First-principles data

Crystal & Space group & Theory & L* & CIELAB a* & CIE 1976 b* coordinate & Colour coordinate C* (CIELAB) \\
\hline
Sr2CuSn3 & Fmmm & r2SCAN & 76 & -2 & 4 & 4 \\
scandium tungsten carbide ScWC$_{2}$ & P6$_{3}$/mmc & r2SCAN & 66 & 10 & -11 & 15 \\
ordered TiGe$_{0.5}$Si$_{1.5}$ & C222$_{1}$ & r2SCAN & 76 & 0.00 & 2 & 2 \\
strontium yttrium sulfide Sr$_{4}$YS$_{5}$ & I4/m & r²SCAN+rVV10 & 34 & -4 & -12 & 13 \\
Sc$_{8}$AsSe$_{4}$S$_{3}$ & R$\bar{3}$m & r2SCAN & 64 & 17 & 29 & 34 \\
BaPdP2 & Amm2 & r²SCAN+rVV10 & 64 & -5 & 5 & 7 \\
Y$_{4}$PTe$_{2}$S & P2/m & r²SCAN+rVV10 & 62 & 2 & 11 & 11 \\
BaPtSn$_{2}$ intermetallic & R$\bar{3}$m & r2SCAN & 68 & 3 & 1 & 3 \\
Y$_{6}$Sn$_{2}$AsTe$_{3}$ & C2/m & r²SCAN+rVV10 & 66 & 1 & 2 & 2 \\
MnRh$_{4}$Ga$_{5}$ intermetallic & P4/mmm & r2SCAN & 74 & 1 & 0.00 & 1 \\
LaRuIr$_{2}$Al$_{4}$ intermetallic & R$\bar{3}$m & r2SCAN & 72 & 3 & -4 & 5 \\
MgPd4Zn & C2/m & r2SCAN & 80 & 1 & 6 & 6 \\
Th$_{2}$Co$_{2}$Au intermetallic & Cmmm & r2SCAN & 82 & 0.00 & 2 & 2 \\
hafnium niobium carbide HfNb$_{3}$C$_{4}$ & Cmmm & r2SCAN & 67 & 6 & 4 & 7 \\
MgFePd2 & P4/mmm & r2SCAN & 84 & 0.00 & 10 & 10 \\
Li$_{2}$AuIn intermetallic & F$\bar{4}$3m & r2SCAN & 94 & -5 & 16 & 17 \\
PdAgAu4 & C2/m & r2SCAN & 83 & 0.00 & 7 & 7 \\
hafnium zirconium copper silicide HfZrCu$_{2}$Si$_{4}$ & P4mm & r2SCAN & 77 & 1 & 2 & 2 \\
bismuth antimonide BiSb & P2/m & r²SCAN+rVV10 & 88 & -2 & -3 & 4 \\
BaSr$_{3}$Ni intermetallic & I4mm & r²SCAN+rVV10 & 81 & -2 & 4 & 4 \\
Pd$_{6}$Cu$_{5}$Ag intermetallic & Cmmm & r2SCAN & 82 & 1 & 6 & 6 \\
La$_{4}$Pd$_{3}$Zn intermetallic & Pmm2 & r2SCAN & 76 & 3 & 7 & 8 \\
Nb$_{2}$Ru$_{4}$Zn$_{3}$ intermetallic & P$\bar{3}$m1 & r2SCAN & 82 & 2 & -2 & 3 \\
ThSiH & Cmcm & r2SCAN & 74 & 2 & 5 & 5 \\